First-principles data

r2SCAN+rVV10 run on Hf substituting for Mo next to O substituting for S in free-standing single-layer 2H-MoS2 (remark: a lower bound, as the guest's own compounds aren't counted; not checked against measurements) finished: neutral defect formation energy under Mo-rich conditions, with Hf referenced to hcp Hf and O to O2 gas = -3.67 eV, neutral defect formation energy under S-rich conditions, with Hf referenced to hcp Hf and O to O2 gas = -5.06 eV